Computed values

Compound  Space group  Method  Remark  Magnetic moment per atom [Bohr magnetons per atom]
PtCd4  Im-3m, No. 229  r2SCAN  -  0.00
Na4OBr2  I4/mmm, No. 139  PBE  -  0.00
Pr3Ru3I  R-3m, No. 166  PBEsol  4f moments left out  0.00
Mg3Pt4Cd  P4/mmm, No. 123  r2SCAN  -  0.00
Hf2Os3P  P63/mmc, No. 194  r2SCAN  -  0.00
NiInGaS4  P3m1, No. 156  r2SCAN  the magnetic order is undecided  0.00
LiTaTeO6  P-1, No. 2  r2SCAN  -  0.00
LiOH·H2O  Pm, No. 6  r²SCAN+D4  -  0.00
NaYF4  P3, No. 143  r²SCAN0  -  0.00
ScZr3N5  Cm  r2SCAN  -  0.00
V2OsN  P-6m2  r2SCAN  -  0.00
Rb2CuInCl6  R3, No. 146  r²SCAN+rVV10  -  0.00
Nb2Se3S  R3m, No. 160  optB86b-vdW  -  0.00
RbPdAuCl4  P21/c, No. 14  r2SCAN  -  0.00
CuTa2Se4  Pmc21, No. 26  r2SCAN  -  0.00
Na2CrNbO4  P63/mmc, No. 194  r2SCAN  -  0.00